Simulation summary

We ran ωB97M-V/SMD//B3LYP-D4 with no outer waters on [Sn(C6H5O7)(OH)3]2− in water (octahedral, singlet, ligand bound by 1 alcohol O and 2 carboxyl O, protonated at carboxyl O; ligand, in any protonation state: citrate) and found that its partial charge on Sn from IAO population analysis is 1.93 e, its summed intrinsic-atomic-orbital charge over the citrate ligand is -2.15 e, its average intrinsic atomic orbital (IAO) charge per OH ligand is -0.59 e and its charge of the most positive hydrogen atom in the intrinsic atomic orbital basis is 0.386 e. We ran PBEsol on HSE06 geometries on a Bi-for-Ga substitution in β-Ga2O3 [C2/m] (charge +1, spin 1/2, on the Ga site with 6 O at a mean 2.00 Å, about Cs symmetry, nucleus: O with 2 Ga at 1.84 Å and 1 Bi at 2.14 Å, 2.14 Å from the atom with the most spin) and found that its isotropic ¹⁷O HFCC is -79.8 MHz, its ¹⁷O anisotropic HFCC A_aniso (A∥ = A_iso + 2A_aniso) is -16.0 MHz, its ¹⁷O quadrupolar coupling constant C_Q is 6.77 MHz and its Voronoi spin population of the atom is 0.104 electrons. When Li impurity in trigonal V2N [P-31m] (chemical-potential range limited by precipitation of the pure elements or by vacancies forming spontaneously, without other compounds as competing phases) is calculated with RPBE on r2SCAN geometries (remark: the same calculation in r2SCAN missed its lab check; this route is in doubt), the equilibrium activation energy for diffusion by the V vacancy mechanism, relative to its most stable site (V-rich limit) is 4.89 eV and the equilibrium activation energy Q for diffusion via V vacancies in the N-rich limit, measured from its lowest-energy site is 3.62 eV. We ran RPBE on r2SCAN+rVV10 geometries on a short-circuited Mo(110)/ZrO2(001)/Mo(110) capacitor with a polar Pca2_1 film (film thickness 8 cation planes, BCC Mo electrodes strained to the film, sharp interfaces, single domain, cubic fluorite reference for P) (remark: the same calculation in r2SCAN+rVV10 missed its lab check; includes any change in the interface's bonding) and found that its change in electron Schottky barrier height on polarization reversal (P away from minus toward the electrode) is 0.02 eV. When BAs (F-43m) with S on 6.25% of the As sites (2.3×10²¹ cm⁻³) (periodic array of neutral dopants, at the undoped r2SCAN lattice, no spin-orbit coupling) is calculated with TASK on r2SCAN geometries (remark: the same calculation in HSE06 missed its lab check), the calculated change in E_g on adding as many electrons to the undoped host in jellium is -0.039 eV, the optical mass of the pristine host at the same free-electron density with compensating jellium is 0.386 mₑ and the unscreened plasma energy ħω_p of the undoped host at the same electron density in jellium is 2.85 eV. When a shorted capacitor of polar (Pca21) ZrO2 (001) between IrAl(110) electrodes (8 cation planes thick, CsCl-type IrAl strained to fit the film, abrupt single-domain model, polarization counted from cubic fluorite, polarized from bottom to top, with one O moved from the film's outermost layer into the electrode at the top interface, one per 80 Å², neutral cell, planes counted from the interface that the polarization points away from) is calculated with r2SCAN+rVV10 (remark: not checked against measurements), the band shift due to the defect at cation plane 7, relative to E_F is -0.26 eV and the band shift due to the defect at cation plane 8, relative to E_F is -0.11 eV. When the reaction Si-O + HCl → Si-Cl + H-O of one molecule with one Si-O bond in glassy SiO2 of low density (for one representative 1.63 Å Si–O bond, attacked Si coordinated by 4 O, leaving O by 2 Si, Si–O–Si angle 127°) is calculated with rev-vdW-DF2 on r2SCAN+rVV10 geometries (remark: not checked against measurements; the glass is a bond-switching model), the energy of the molecular precursor state relative to the gas-phase molecule plus the empty glass is -0.38 eV. When a Be-for-B substitution next to a B monovacancy in cubic BN [F-43m] (lowest-energy configuration for each charge state) is calculated with HSE (remark: the pair may not be bound; not checked against measurements), the defect level E(-1/-2) − E_v, hydrostatic strain with ΔV/V₀ = -1.5% is 2.787 eV, the defect level E(-1/-2) − E_v, hydrostatic strain with ΔV/V₀ = +1.5% is 2.731 eV, the thermodynamic transition level -1/-2 above the valence band edge for -2% biaxial strain on (001), in the most stable defect orientation is 2.602 eV, the thermodynamic transition level -1/-2 above the valence band edge for +2% biaxial strain on (001), in the most stable defect orientation is 2.457 eV, the defect level E(-1/-2) − E_v in the most stable orientation, uniaxially stressed along [110] to -1% strain is 2.702 eV and the defect level E(-1/-2) − E_v in the most stable orientation, uniaxially stressed along [110] to +1% strain is 2.644 eV. We ran harmonic transition-state theory on r2SCAN+rVV10//rev-vdW-DF2 on the reaction Ti(N(CH3)2)2Cl2* + H* → Ti(N(CH3)2)Cl2* + HN(CH3)2* on Si-terminated C49-TiSi2(021) (axes a < c < b) (remark: the same calculation in rev-vdW-DF2 missed its lab check on barriers) and found that its log10 of the forward rate coefficient in s⁻¹ per surface site at 200 °C, for unit coverages of the reactants is -7.5, its log10 of the forward rate coefficient in s⁻¹ per surface site at 300 °C, for unit coverages of the reactants is -3.8, its log10 of the forward rate coefficient in s⁻¹ per surface site at 400 °C, for unit coverages of the reactants is -1.3 and its log10 of the backward rate constant in site⁻¹ s⁻¹ at 300 °C and unit coverages is -2.3. We ran PBE0-D3(BJ) on r2SCAN+rVV10 geometries on the reaction Ga-O + H2O → Ga-OH + H-O of one molecule with one Ga-O bond in a-InGaZnO4 (one reaction site chosen for a low transition state: 1.91 Å bond, attacked Ga 5-fold coordinated by O, leaving O linked to 2 Ga and 1 In, making angles of 104° and 105° with the bond) (remark: barely checked against measurements; a learned potential made the glass; other bonds change too; probably about 0.2 eV too low, to judge by coupled cluster on molecules; the search is unsure in glasses with a metal; a higher saddle may lie on the way) and found that its energy of the transition state with respect to the separated reactants (free molecule and glass) is -0.18 eV. When an Ag-for-Ga substitution in GaN (charge 0, spin 1, about Cs symmetry, nucleus: Ga with 4 N at 1.94 to 1.95 Å, 1.94 Å from the atom with the most spin, mean of 2 alike, the higher in axial coupling's size of 2 such) is calculated with HSE, the C_Q(⁶⁹Ga) is 7.84 MHz, the EFG asymmetry parameter η is 0.14, the Voronoi spin population of the atom is -0.001 electrons, the l = 0 projected spin population in the atom's PAW sphere is -0.003 electrons, the site-projected net spin of p character (PAW sphere) is -0.004 electrons and the atomic d spin population ρ_d (PAW sphere) is 0.006 electrons. When an O atom (neighbours Ga at 1.83 Å (which has 4 O), Ga at 1.93 Å (4 O), Ga at 1.97 Å (4 O); 2.11 Å from the defect) at an O vacancy (charge +2; the missing O was bonded to 2 Ga and 1 Zn; nearest metals Ga at 1.8 Å, Zn at 2.5 Å, Ga at 2.6 Å, Ga at 2.7 Å and Ga at 3.4 Å) in a-Ga-Zn-O (cation ratio Ga:Zn = 1:1) (spectrum broadened by 1 eV, photon energies calibrated using the experimental ZnO peak) is calculated with r2SCAN with a full core hole (remark: such values missed their lab check; a learned potential made the glass; includes a lasting rearrangement of the glass), the photon energy at which the O K-edge absorption cross section first reaches 0.25 Mb is 533.00 eV, the center of gravity of the O K-edge absorption from 528 to 548 eV is 538.62 eV, the O K-edge XAS peak position (1st of 3 peaks) is 534.6 eV, the energy of the 2nd of 3 maxima in the oxygen K-edge X-ray absorption spectrum is 537.8 eV and the energy of the 3rd of 3 absorption maxima at the oxygen K edge is 544.8 eV.